Computed values

At the vdW-DF3-opt2 level, Ti4HfC5 in R-3m shows a volume of 10.5 Å3/atom.